Calculated properties

Formula	Symmetry	Case	Functional	Result
YScGe2	No. 26	(010) slab, thickness t = 5.6 Å	r2SCAN+D3(BJ)-ATM	surface energy 1.65 J/m²
MgScCu2	-	thin film exposing the (10-10) face, approximately 11 Å thick, indexed in the ordered unit cell, with Pd on the outermost Cu sites	DFT-PBEsol	work function 3.81 eV
Pt4Ag	I4/m	(100) surface, 9.4 Å film	EAM (force field)	surface energy 2.16 J/m²
copper(II) hexafluorozirconate	No. 12	(001) slab, thickness t = 8.3 Å	r2SCAN+D3(BJ)-ATM	magnetic moment 0.12 μB per atom